First-principles data

Task: estimate the r²SCAN result for Fe<sub>7</sub>Co (#65).
Answer: calculated band gap 0.00 eV